Computed values

| compound | symmetry | system | theory | result |
|---|---|---|---|---|
| CoIn5Y | P4/mmm, No. 123 | - | v2-sregTM | density of states within about 0.4 eV of the Fermi energy 0.412 states/eV per atom |
| CO5Sc5 | C2/m, No. 12 | neutral vacant O site (site 3 of 3), 33 atoms per supercell | TM | density of states within about 0.4 eV of the Fermi energy 0.202 states/eV per atom |
| AlCTa2 MAX phase | - | neutral H interstitial, 32 atoms per supercell | revTPSS | density of states within about 0.4 eV of the Fermi energy 0.310 states/eV per atom |
| Ba3Sr3Ca8 | P-1 | - | r2SCAN | density of states within about 0.4 eV of the Fermi energy 1.264 states/eV per atom |
| Ba2LiO6Pt | Fm-3m, No. 225 | Pt-site Co, substitution level 1/4 | r2SCAN | density of states within about 0.4 eV of the Fermi energy 0.456 states/eV per atom; electron spin polarization in an energy window around EF -68.22 %; total spin moment per cell 13 μB; largest atomic spin magnetic moment 1.638 μB |
| CdCu2Se2SnTe2 | Fmm2, No. 42 | Te-site As, substitution level 1/8 | r2SCAN | density of states within about 0.4 eV of the Fermi energy 0.277 states/eV per atom |
| InSb-IV | Cmcm, No. 63 | - | r2SCAN | density of states within about 0.4 eV of the Fermi energy 0.339 states/eV per atom |
| MgNiSn2 | Cmmm, No. 65 | Ni-site Pd, substitution level 1/9 | r2SCAN | density of states within about 0.4 eV of the Fermi energy 0.338 states/eV per atom |
| Al3Co3Ga | R-3m, No. 166 | neutral Al-on-Ga antisite defect, 28 atoms per supercell | OFR2 | density of states within about 0.4 eV of the Fermi energy 0.467 states/eV per atom; electron spin polarization in an energy window around EF 20.67 %; total spin moment per cell 3.259 μB; largest atomic spin magnetic moment 0.302 μB |
| Pt2Si | I4/mmm | - | r2SCAN+rVV10 | density of states within about 0.4 eV of the Fermi energy 0.254 states/eV per atom |
| Ga2LaPdRh | P4/nmm, No. 129 | neutral vacant Rh site, 30 atoms per supercell | r2SCAN | density of states within about 0.4 eV of the Fermi energy 0.530 states/eV per atom |
| VNi2Si3 | P-4m2 | Ti substituting for V, 1 in 4 | PBEsol | density of states within about 0.4 eV of the Fermi energy 0.568 states/eV per atom |